CdHgSeTe (P3m1); r²SCAN; cell parameter a 4.508 Å; lattice parameter c 7.368 Å; ρ<sub>calc</sub> 6.652 g/cm3; ⟨d<sub>NN</sub>⟩ 2.713 Å; minimum first-shell distance around Cd 2.657 Å; largest Cd–ligand distance in the first coordination shell 2.804 Å
HgS<sub>2</sub>Se<sub>2</sub>SiZn (P-4); mBJ; calculated E<sub>g</sub>^dir 2.260 eV